Simulation summary

compound	case	theory	remark	result
gas-phase ligand-exchange reaction InCl₃ + BH₃ → InHCl₂ + BH₂Cl	-	PBE0-D3(BJ)//ωB97X-D3(BJ)	not checked against measurements	reaction enthalpy at 298 K -15.4 kJ/mol
gas-phase reaction WHF5 → WF4 + HF	-	CCSD(T)//PBE0-D3(BJ)	not checked against measurements	reaction enthalpy at 298 K 73.5 kJ/mol
gas-phase reaction Sb(NMe2)3 + NH3 → Sb(NH2)(NMe2)2 + HNMe2	-	ωB97M-V//PBE0-D3(BJ)	not checked against measurements	reaction enthalpy at 298 K 6.5 kJ/mol; Gibbs energy of reaction at 298 K and 1 bar -2 kJ/mol; Gibbs energy of reaction at 500 K and 1 bar -8 kJ/mol; Gibbs energy of reaction at 700 K and 1 bar -15 kJ/mol
the gas-phase reaction Ru(C2H5)Cp(CO) + Si(OH)(CH3)(OSiH3)2 → RuH(OSi(CH3)(OSiH3)2)(C2H5)Cp(CO)	second reactant: a molecular model of a silanol beside a methyl; surface modeled: a low-k organosilicate	PW6B95-D3(BJ)//ωB97X-D3(BJ)	not checked against measurements; a species has a lower, rearranged form	reaction enthalpy at 298 K 24.7 kJ/mol
the gas-phase reaction Si3H8 + NH3 → SiH2(SiH3)(NH2) + SiH4	-	CCSD(T)//PBE0-D3(BJ)	not checked against measurements	reaction enthalpy at 298 K -35.2 kJ/mol
the gas-phase protolysis IrCl(CO)3 + CH3OH → Ir(CH3O)(CO)3 + HCl	-	PBE0-D3(BJ)//ωB97X-D3(BJ)	the same calculation in ωB97M-V missed its lab check on transition metals' reaction enthalpies	reaction enthalpy at 298 K 92.8 kJ/mol
gas-phase reaction Si(NMe2)3(OMe) → SiH(NMe2)3 + HCHO	-	CCSD(T)//PBE0-D3(BJ)	not checked against measurements	reaction enthalpy at 298 K 204.2 kJ/mol
gas-phase reaction MoO2 → MoO + O	-	PBE0-D3(BJ)	not checked against measurements	reaction enthalpy at 298 K 604.7 kJ/mol; reaction entropy at 298 K and 1 bar 127 J/(mol K)
gas-phase reaction Pd(iPr-amd)2 + H2O → Pd(OH)(iPr-amd) + HiPr-amd	iPr-amd: N,N'-diisopropylacetamidinato	ωB97M(2)//PBE0-D3(BJ)	not checked against measurements	reaction enthalpy at 298 K 118.3 kJ/mol
gas-phase reaction WOF → WO + F	-	rev-vdW-DF2//PBE0-D3(BJ)	spin-orbit coupling is treated only roughly; a ground state's spin is unsure	reaction enthalpy at 298 K 590.3 kJ/mol
gas-phase reaction Hf(N(CH3)2)3Cp + HOSiH2OSiH2OH → Hf(OSiH2OSiH2OH)(N(CH3)2)3 + CpH	second reactant: a molecular model of a pair of neighbouring silanols; surface modeled: silica	PBE0-D3(BJ)//ωB97X-D3(BJ)	not checked against measurements; the new group bends back onto the metal, which a surface may not allow; a species has a lower, rearranged form	reaction enthalpy at 298 K -40.3 kJ/mol
gas-phase ligand-exchange reaction ReF₆ + Si₂H₆ → ReHF₅ + SiH₃SiH₂F	-	CCSD(T)//ωB97X-D3(BJ)	not checked against measurements; strong spin-orbit coupling is left out	reaction enthalpy at 298 K -43.5 kJ/mol
the gas-phase reaction TiHI3 → TiI2 + HI	-	r²SCAN-D4//PBE0-D3(BJ)	not checked against measurements	reaction enthalpy at 298 K 229.4 kJ/mol
gas-phase reaction V(vinyl)4 → VH(vinyl)3 + C2H2	-	PBE0-D3(BJ)	not checked against measurements	reaction enthalpy at 298 K 194.5 kJ/mol; reaction entropy at 298 K and 1 bar 130 J/(mol K)
the gas-phase reaction TiMe4 + NH3 → TiMe3(NH2) + CH4	-	r²SCAN-D4//PBE0-D3(BJ)	not checked against measurements	reaction enthalpy at 298 K -112.3 kJ/mol
gas-phase ligand-exchange reaction Zn(CH₃)₂ + AlCl₃ → Zn(CH₃)Cl + Al(CH₃)Cl₂	-	r²SCAN-D4//ωB97X-D3(BJ)	not checked against measurements	reaction enthalpy at 298 K -17.6 kJ/mol
the gas-phase reaction Zn(OtBu)2 + NH3 → Zn(NH2)(OtBu) + tBuOH	-	CCSD(T)//PBE0-D3(BJ)	not checked against measurements	reaction enthalpy at 298 K 24.0 kJ/mol
Cl + AlH(CH₃)₂ → HCl + AlH(CH₂)(CH₃) (abstraction, gas phase)	-	ωB97M-V//ωB97X-D3(BJ)	-	reaction enthalpy at 298 K -20.8 kJ/mol; Gibbs energy of reaction at 100 °C and 1 bar -28.1 kJ/mol; Gibbs energy of reaction at 200 °C and 1 bar -30.6 kJ/mol; Gibbs energy of reaction at 300 °C and 1 bar -33.2 kJ/mol; Gibbs energy of reaction at 400 °C and 1 bar -35.9 kJ/mol
gas-phase reaction SiH3(OMe) → SiH4 + HCHO	-	ωB97M-V//PBE0-D3(BJ)	not checked against measurements	reaction enthalpy at 298 K 169.3 kJ/mol; Gibbs energy of reaction at 298 K and 1 bar 132 kJ/mol; Gibbs energy of reaction at 500 K and 1 bar 105 kJ/mol; Gibbs energy of reaction at 700 K and 1 bar 79 kJ/mol
gas-phase reaction ZnH(OtBu) → ZnH(OH) + Me2C=CH2	-	CCSD(T)//PBE0-D3(BJ)	not checked against measurements	reaction enthalpy at 298 K 63.0 kJ/mol
gas-phase reaction Rh(Me-amd)(cod) + NH3 → Rh(NH2)(cod) + HMe-amd	Me-amd: N,N'-dimethylacetamidinato, cod: 1,5-cyclooctadiene	ωB97M-V//PBE0-D3(BJ)	not checked against measurements	reaction enthalpy at 298 K 138.3 kJ/mol; Gibbs energy of reaction at 298 K and 1 bar 125 kJ/mol; Gibbs energy of reaction at 500 K and 1 bar 114 kJ/mol; Gibbs energy of reaction at 700 K and 1 bar 102 kJ/mol
oxidative addition W(CO)₅(g) + CH₃OH(g) → WH(CH₃O)(CO)₅(g)	-	PW6B95-D3(BJ)//ωB97X-D3(BJ)	the same calculation in ωB97M-V missed its lab check on transition metals' reaction enthalpies	reaction enthalpy at 298 K 10.1 kJ/mol
the gas-phase reaction Cu(hfac)(vtms) → Cu(hfac) + vtms	hfac: hexafluoroacetylacetonate, vtms: vinyltrimethylsilane, SiC5H12	optB88-vdW//PBE0-D3(BJ)	not checked against measurements	reaction enthalpy at 298 K 190.5 kJ/mol
gas-phase reaction Co(EtCp)2 + NH3 → Co(EtCp)(NH2) + EtCpH	-	ωB97M(2)//PBE0-D3(BJ)	not checked against measurements; far from the other functionals; a ground state's spin is unsure	reaction enthalpy at 298 K 261.7 kJ/mol
gas-phase ligand-exchange reaction SiCl₄ + SiH₄ → SiHCl₃ + SiH₃Cl	-	r²SCAN-D4//ωB97X-D3(BJ)	not checked against measurements	reaction enthalpy at 298 K 2.0 kJ/mol
gas-phase oxidative addition Ru(chd)(CO)2 + CH4 → RuH(CH3)(chd)(CO)2	chd: 1,3-cyclohexadiene	r²SCAN-D4//ωB97X-D3(BJ)	the same calculation in ωB97M-V missed its lab check on transition metals' reaction enthalpies; a species has a lower, rearranged form	reaction enthalpy at 298 K 45.3 kJ/mol
the gas-phase reaction CF3CHCHC(CF3)O → CF2CHCHC(CF3)O + F	-	ωB97M(2)//PBE0-D3(BJ)	not checked against measurements	reaction enthalpy at 298 K 440.9 kJ/mol
gas-phase ligand-exchange reaction NbI₅ + SiH₂Cl₂ → NbClI₄ + SiH₂ClI	-	PBE0-D3(BJ)//ωB97X-D3(BJ)	not checked against measurements	reaction enthalpy at 298 K 8.2 kJ/mol
gas-phase ligand-exchange reaction ZrF₄ + BH₃ → ZrHF₃ + BH₂F	-	ωB97M-V//ωB97X-D3(BJ)	not checked against measurements	reaction enthalpy at 298 K 68.1 kJ/mol; Gibbs energy of reaction at 100 °C and 1 bar 59.0 kJ/mol; Gibbs energy of reaction at 200 °C and 1 bar 56.7 kJ/mol; Gibbs energy of reaction at 300 °C and 1 bar 54.4 kJ/mol; Gibbs energy of reaction at 400 °C and 1 bar 52.2 kJ/mol
the gas-phase reaction Zn(NEtMe)2 + HF → ZnF(NEtMe) + HNEtMe	-	ωB97M(2)//PBE0-D3(BJ)	not checked against measurements	reaction enthalpy at 298 K -50.9 kJ/mol
gas-phase insertion pathway from CuCl + SiF₂ to Cu(SiClF₂)	-	r²SCAN-D4//ωB97X-D3(BJ)	the same calculation in ωB97M-V missed its lab check on transition metals' reaction enthalpies	reaction enthalpy at 298 K -207.1 kJ/mol
gas-phase reaction ZnH(SH) → Zn + H2S	-	PBE0-D3(BJ)	not checked against measurements	reaction enthalpy at 298 K 77.4 kJ/mol; reaction entropy at 298 K and 1 bar 98 J/(mol K)